DFT-r2SCAN run on tetragonal W5As4 (I4/m) finished: R at λ = 450 nm = 44 %, R at λ = 550 nm = 48 %, R at λ = 633 nm = 53 %, R at λ = 650 nm = 53 %
DFT-r2SCAN run on monoclinic Hf3Zr2Bi2 (C2/m) finished: R at λ = 450 nm = 49 %, R at λ = 550 nm = 49 %, R at λ = 633 nm = 49 %, R at λ = 650 nm = 50 %
DFT-r2SCAN run on tetragonal Y2Ti2Ge2C (I4/mmm) finished: R at λ = 450 nm = 48 %, R at λ = 550 nm = 51 %, R at λ = 633 nm = 48 %, R at λ = 650 nm = 48 %
DFT-r2SCAN run on hexagonal Sc3Ni2PdSn3 (P-62m) finished: R at λ = 450 nm = 50 %, R at λ = 550 nm = 52 %, R at λ = 633 nm = 52 %, R at λ = 650 nm = 52 %
DFT-r2SCAN run on Ti2C (P-3m1) finished: R at λ = 450 nm = 42 %, R at λ = 550 nm = 37 %, R at λ = 633 nm = 37 %, R at λ = 650 nm = 39 %
r2SCAN+rVV10 run on orthorhombic Sc3Sb2Te (Immm) finished: R at λ = 450 nm = 41 %, R at λ = 550 nm = 38 %, R at λ = 633 nm = 37 %, R at λ = 650 nm = 36 %
DFT-r2SCAN run on tetragonal LaRhPO (P4/nmm) finished: R at λ = 450 nm = 34 %, R at λ = 550 nm = 39 %, R at λ = 633 nm = 32 %, R at λ = 650 nm = 31 %
DFT-r2SCAN run on rhombohedral Sc8P3Se4S (R-3m) finished: R at λ = 450 nm = 26 %, R at λ = 550 nm = 22 %, R at λ = 633 nm = 22 %, R at λ = 650 nm = 22 %
DFT-r2SCAN run on hexagonal Hf2AlB6 (P6/mmm) finished: R at λ = 450 nm = 42 %, R at λ = 550 nm = 47 %, R at λ = 633 nm = 49 %, R at λ = 650 nm = 49 %
DFT-r2SCAN run on monoclinic V2Mo8Al (C2/m) finished: R at λ = 450 nm = 58 %, R at λ = 550 nm = 60 %, R at λ = 633 nm = 63 %, R at λ = 650 nm = 64 %
DFT-r2SCAN run on monoclinic Ca2Rh3Ir3B4 (P2/m) finished: R at λ = 450 nm = 41 %, R at λ = 550 nm = 48 %, R at λ = 633 nm = 44 %, R at λ = 650 nm = 44 %
DFT-r2SCAN run on hexagonal Sr2Au3Zn6 (P-62m) finished: R at λ = 450 nm = 66 %, R at λ = 550 nm = 74 %, R at λ = 633 nm = 74 %, R at λ = 650 nm = 74 %